Computed values

Task: estimate the r2SCAN+rVV10 result for Nb2SiTe4 in P21/c (temperature: 300).
Answer: c-axis lattice thermal conductivity at room temperature from the Boltzmann transport equation with r2SCAN 18.67 W m⁻¹ K⁻¹

Q: What does r2SCAN+rVV10 give for Ag1 Ba2 Bi1 in Fm-3m?
A: The average volume per atom is 36.3 Å³ per atom.

Q: What does r2SCAN+rVV10 give for MgP2 in Pna21?
A: The compression modulus is 60 GPa.

Task: estimate the r2SCAN+rVV10 result for As1 Rh1 S1 in P213.
Answer: ΔEf -0.76 eV/atom

Task: estimate the r²SCAN result for the (10-2) surface of Ir1 P4 Pt1 in P21/c.
Answer: E_surf 1.80 J/m^2

Q: What does optB88-vdW give for Ge1 Te3 Tl3 in R-3?
A: The ΔEf is -0.13 eV/atom.

Task: estimate the r2SCAN+U result for Cr2 O7 Ti2 in P-1.
Answer: ΔEf -2.84 eV/atom

Task: estimate the linear response in r2SCAN result for Mo1 Si1 Tc2 in P4/mmm (spin-orbit: if heavy).
Answer: EPC constant λ (r2SCAN, SOC-corrected where applicable) 0.80

Q: What does Meep, on r2SCAN with the gap of G0W0@r2SCAN give for Bi2SnS4 in Pnma (gap: G0W0, wavelength: 365, period: 100, width: 30, height: 150)?
A: The wire-grid PER at 365 nm is 54.9 dB and the wire-grid transmission for the passed polarisation at 365 nm is 56 %.

Task: estimate the r²SCAN result for Rh1 Tl3 in P42/mnm.
Answer: magnetization M 0.00 μ_B/atom

Task: estimate the DD-RSH-CAM result for MgBe2O3 in Imm2.
Answer: calculated E_gap 8.97 eV

Task: estimate the HSE result for Ba2LuAlO5 in P21/m.
Answer: calculated smallest direct band-gap energy Eg,dir 4.88 eV

Q: What does r²SCAN give for Sc5C2S3 in R-3m?
A: The magnetization M is 0.00 μ_B/atom.

Q: What does r²SCAN give for Mo4 O8 Si1 in F-43m?
A: The calculated density is 6.41 g/cc, the energy above the lowest-energy combination of other phases is 175 meV per atom and the cohesive energy per atom is 5.82 eV/atom.

Q: What does r2SCAN+rVV10 give for K2NiF4-type dibarium stannate?
A: The calculated density is 6.66 g/cc, the energy above the lowest-energy combination of other phases is -29 meV per atom and the cohesive energy per atom is 5.43 eV/atom.
In experiments on Ba2SnO4 (I4/mmm), the density is 6.4 g/cm³ (nanostructure, experimental, nanocrystalline powder, hydrostatic in toluene).

Q: What does r²SCAN give for Cr2N in P21/c?
A: The calculated density is 6.23 g/cc, the energy above the lowest-energy combination of other phases is 144 meV per atom, the cohesive energy per atom is 4.35 eV/atom and the density of states at the Fermi level is 0.16 per eV per atom.
Measurements on Cr2N (P-31m) find a density of 6.51 g/cm³ (X-ray density). Measurements on Cr2N (hexagonal, P-31m) find a cohesive energy of 4.78 eV per atom (atomization enthalpy at 298 K, thermochemical cycle).

Task: estimate the r²SCAN result for Al3 Mn1 Os1 in I4mm.
Answer: average volume per atom 13.9 Å³ per atom

Q: What does r²SCAN give for Be1 Cr1 Lu1 O4 in Pnma?
A: The compression modulus is 170 GPa.

Q: What does r2SCAN, with independent particles give for WAlB (tungsten aluminium boride) in Cmcm?
A: The Im(ñ) of the film at 193 nm is 2.83, the index of refraction of the film at 193 nm is 2.20 and the thickness needed to block 193 nm light to OD 3 is 37 nm.

Q: What does r²SCAN give for the (114) surface of Nd6 O26 Sr21 in I4/mmm?
A: The E_surf is 0.69 J/m^2.

Task: estimate the HSE06+D3 result for AsTeI in R3m (remark: without LO-TO splitting).
Answer: highest optical phonon frequency at Γ 236 cm^-1

Task: estimate the r2SCAN+rVV10 result for the (0001) surface of Bi3 I6 Te2 Tl1 in R-3m.
Answer: ionization potential (IP) 5.10 eV

Task: estimate the r²SCAN result for B1 Cs1 O4 Ti1 in F-43m.
Answer: average volume per atom 15.7 Å³ per atom

Task: estimate the r2SCAN+rVV10 result for Au1 H3 Rb1 in I4/mmm.
Answer: calculated smallest direct band-gap energy Eg,dir 2.43 eV